DFT results

Crystal	Space group	Case	Functional	Result
ordered Hf0.5Zr0.5O2	Cmmm	+1.5% biaxial strain in the (100) plane, other dimensions held	PBE0	calculated smallest direct gap 5.942 eV
ZrTa2C (zirconium tantalum carbide)	Cmmm	-	PET-OMat-S (machine-learned potential)	formation energy -0.46 eV/atom
InGa2AsSb2	P3m1	-	BEEF-vdW	formation energy -0.14 eV/atom
BeZnCd4S6 (beryllium zinc cadmium sulfide)	Cm	-	r2SCAN	static dielectric constant 8.9
La2TaNb3Ru6 intermetallic	I4mm	-	BEEF-vdW	density of states within about 0.4 eV of the Fermi level 0.719 states/eV per atom
TiRh7 intermetallic	Fm-3m	-	MS-B86bl	formation energy -0.36 eV/atom
Si5C	Imm2	-	r2SCAN-L	formation energy 0.12 eV/atom
In5Al2As4Bi3	R3m	-	PBEsol	density of states within about 0.4 eV of the Fermi level 0.110 states/eV per atom